DFT results

- gas-phase reaction MoO2Br2 + SiF(OH)(OSiH3)2 → MoO2(OSiF(OSiH3)2)Br + HBr, second reactant: a molecular model of a silanol beside a fluoride; surface modeled: silica: PBE0-D3(BJ)//ωB97X-D3(BJ) (remark: not checked against measurements) heat of reaction ΔH at 298 K 10.5 kJ/mol
- surface reaction CH3N_ads → CH2N_ads + H_ads on NiSi(111), Ni/Si termination: r2SCAN+rVV10//rev-vdW-DF2 (remark: the same calculation in rev-vdW-DF2 missed its lab check) forward activation barrier from the adsorbed reactant 1.02 eV